formula; symmetry; case; method; result
Ba2UOsO8; P-1; Mössbauer signal from 189Os nuclei; r²SCAN; "signed quadrupole coupling constant (QCC) of Os 6.88 mm/s; electric field gradient Vzz at Os 9.66 ×10²¹ V/m²; osmium electric field gradient (EFG) asymmetry parameter 0.73"
CaCoOsO6; P312; Mössbauer signal from 189Os nuclei; r²SCAN; "signed quadrupole coupling constant (QCC) of Os -11.95 mm/s; electric field gradient Vzz at Os -16.8 ×10²¹ V/m²; osmium electric field gradient (EFG) asymmetry parameter 0.10"
CsPaOsO6; Imma; Mössbauer signal from 189Os nuclei; r²SCAN; "signed quadrupole coupling constant (QCC) of Os -12.30 mm/s; electric field gradient Vzz at Os -17.3 ×10²¹ V/m²; osmium electric field gradient (EFG) asymmetry parameter 0.35"
Sr3OsO6; P-1; 189Os Mössbauer spectrum; r²SCAN; "signed quadrupole coupling constant (QCC) of Os -13.97 mm/s; electric field gradient Vzz at Os -19.6 ×10²¹ V/m²; osmium electric field gradient (EFG) asymmetry parameter 0.05"
Rb2K2OsO4; C2/m; Mössbauer signal from 189Os nuclei; r²SCAN; "signed quadrupole coupling constant (QCC) of Os 22.07 mm/s; electric field gradient Vzz at Os 31.0 ×10²¹ V/m²; osmium electric field gradient (EFG) asymmetry parameter 0.05"
C14H12Cl2N2O2Os; C2/c; Mössbauer signal from 189Os nuclei; r²SCAN+rVV10; "signed quadrupole coupling constant (QCC) of Os 26.04 mm/s; electric field gradient Vzz at Os 36.6 ×10²¹ V/m²; osmium electric field gradient (EFG) asymmetry parameter 0.00"
BaY3Ru; Pmma; Mössbauer signal from 99Ru nuclei; r²SCAN; "signed quadrupole coupling constant (QCC) of Ru -0.77 mm/s; electric field gradient Vzz at Ru -9.92 ×10²¹ V/m²; ruthenium electric field gradient (EFG) asymmetry parameter 0.37"
BaOsF6; R-3; Mössbauer signal from 189Os nuclei; r²SCAN; "signed quadrupole coupling constant (QCC) of Os -37.33 mm/s; electric field gradient Vzz at Os -52.4 ×10²¹ V/m²; osmium electric field gradient (EFG) asymmetry parameter 0.00"
OsSeS; P21/c; Mössbauer signal from 189Os nuclei; r²SCAN; "signed quadrupole coupling constant (QCC) of Os 8.83 mm/s; electric field gradient Vzz at Os 12.4 ×10²¹ V/m²; osmium electric field gradient (EFG) asymmetry parameter 0.93"
PbCuOsO5; C2/c; Mössbauer signal from 189Os nuclei; r²SCAN; "signed quadrupole coupling constant (QCC) of Os 13.36 mm/s; electric field gradient Vzz at Os 18.8 ×10²¹ V/m²; osmium electric field gradient (EFG) asymmetry parameter 0.67"
Cs2U3OsO12; R-3m; 189Os Mössbauer spectrum; r²SCAN; "signed quadrupole coupling constant (QCC) of Os 0.87 mm/s; electric field gradient Vzz at Os 1.22 ×10²¹ V/m²; osmium electric field gradient (EFG) asymmetry parameter 0.62"
Fe2ScOsO8; Cmmm; Mössbauer signal from 189Os nuclei; r²SCAN; "signed quadrupole coupling constant (QCC) of Os -9.18 mm/s; electric field gradient Vzz at Os -12.9 ×10²¹ V/m²; osmium electric field gradient (EFG) asymmetry parameter 0.82"
Ta2Mn3Os; R-3m; Mössbauer signal from 189Os nuclei; r²SCAN; signed quadrupole coupling constant (QCC) of Os -0.28 mm/s
Sm3OsO7; Cmcm; 189Os Mössbauer spectrum; r²SCAN; "signed quadrupole coupling constant (QCC) of Os 10.14 mm/s; electric field gradient Vzz at Os 14.2 ×10²¹ V/m²; osmium electric field gradient (EFG) asymmetry parameter 0.49"
Ho3Os; Pnma; Mössbauer signal from 189Os nuclei; r²SCAN; "signed quadrupole coupling constant (QCC) of Os 9.89 mm/s; electric field gradient Vzz at Os 13.9 ×10²¹ V/m²; osmium electric field gradient (EFG) asymmetry parameter 0.14"
ScFeOs; Imma; Mössbauer signal from 189Os nuclei; r²SCAN; "signed quadrupole coupling constant (QCC) of Os -13.00 mm/s; electric field gradient Vzz at Os -18.3 ×10²¹ V/m²; osmium electric field gradient (EFG) asymmetry parameter 0.32"
NaOsO3; Pnma; Mössbauer signal from 189Os nuclei; r²SCAN; "signed quadrupole coupling constant (QCC) of Os -0.86 mm/s; electric field gradient Vzz at Os -1.21 ×10²¹ V/m²; osmium electric field gradient (EFG) asymmetry parameter 0.80"
Sc6OsTe2; P-62m; 189Os Mössbauer spectrum; r²SCAN; "signed quadrupole coupling constant (QCC) of Os 19.47 mm/s; electric field gradient Vzz at Os 27.3 ×10²¹ V/m²; osmium electric field gradient (EFG) asymmetry parameter 0.00"
AcAlOsO6; P312; Mössbauer signal from 189Os nuclei; r²SCAN; "signed quadrupole coupling constant (QCC) of Os -17.25 mm/s; electric field gradient Vzz at Os -24.2 ×10²¹ V/m²; osmium electric field gradient (EFG) asymmetry parameter 0.20"
Li3OsO4; P2/c; Mössbauer signal from 189Os nuclei; r²SCAN; "signed quadrupole coupling constant (QCC) of Os 3.40 mm/s; electric field gradient Vzz at Os 4.77 ×10²¹ V/m²; osmium electric field gradient (EFG) asymmetry parameter 0.02"
Tl2CaOsO6; C2/m; Mössbauer signal from 189Os nuclei; r²SCAN; "signed quadrupole coupling constant (QCC) of Os -0.15 mm/s; electric field gradient Vzz at Os -0.21 ×10²¹ V/m²; osmium electric field gradient (EFG) asymmetry parameter 0.97"
ErOsB4; Pbam; Mössbauer signal from 189Os nuclei; r²SCAN; "signed quadrupole coupling constant (QCC) of Os 4.79 mm/s; electric field gradient Vzz at Os 6.72 ×10²¹ V/m²; osmium electric field gradient (EFG) asymmetry parameter 0.57"
KPb2OsO6; P21/c; 189Os Mössbauer spectrum; r²SCAN; "signed quadrupole coupling constant (QCC) of Os 4.16 mm/s; electric field gradient Vzz at Os 5.85 ×10²¹ V/m²; osmium electric field gradient (EFG) asymmetry parameter 0.59"
Ag3OsCl2F6; C2/m; Mössbauer signal from 189Os nuclei; r²SCAN; "signed quadrupole coupling constant (QCC) of Os 3.60 mm/s; electric field gradient Vzz at Os 5.05 ×10²¹ V/m²; osmium electric field gradient (EFG) asymmetry parameter 0.89"
Ho2OsB6; Pbam; 189Os Mössbauer spectrum; r²SCAN; "signed quadrupole coupling constant (QCC) of Os 4.18 mm/s; electric field gradient Vzz at Os 5.86 ×10²¹ V/m²; osmium electric field gradient (EFG) asymmetry parameter 0.94"
Cs3OsH7; Fmm2; Mössbauer signal from 189Os nuclei; r²SCAN; "signed quadrupole coupling constant (QCC) of Os -9.85 mm/s; electric field gradient Vzz at Os -13.8 ×10²¹ V/m²; osmium electric field gradient (EFG) asymmetry parameter 0.10"
Cs2OsBr2Cl4; I4/mmm; Mössbauer signal from 189Os nuclei; r²SCAN+rVV10; "signed quadrupole coupling constant (QCC) of Os 25.61 mm/s; electric field gradient Vzz at Os 36.0 ×10²¹ V/m²; osmium electric field gradient (EFG) asymmetry parameter 0.18"
NaOsF6; Fm-3m; Mössbauer signal from 189Os nuclei; r²SCAN; "signed quadrupole coupling constant (QCC) of Os -0.01 mm/s; electric field gradient Vzz at Os -0.009 ×10²¹ V/m²; osmium electric field gradient (EFG) asymmetry parameter 0.00"
osmium(VIII) oxide; I-42m; Mössbauer signal from 189Os nuclei; r²SCAN+rVV10; "signed quadrupole coupling constant (QCC) of Os 1.02 mm/s; electric field gradient Vzz at Os 1.44 ×10²¹ V/m²; osmium electric field gradient (EFG) asymmetry parameter 0.00"
HfOsP; P-62m; Mössbauer signal from 189Os nuclei; r²SCAN; "signed quadrupole coupling constant (QCC) of Os 1.54 mm/s; electric field gradient Vzz at Os 2.16 ×10²¹ V/m²; osmium electric field gradient (EFG) asymmetry parameter 0.52"
Rb2BaOsO6; R-3; 189Os Mössbauer spectrum; r²SCAN; "signed quadrupole coupling constant (QCC) of Os 0.03 mm/s; electric field gradient Vzz at Os 0.039 ×10²¹ V/m²; osmium electric field gradient (EFG) asymmetry parameter 0.00"
Sc4CoSb; C2/c; Mössbauer signal from 121Sb nuclei; r²SCAN; "signed quadrupole coupling constant (QCC) of Sb -5.41 mm/s; electric field gradient Vzz at Sb 12.3 ×10²¹ V/m²; antimony electric field gradient (EFG) asymmetry parameter 0.20"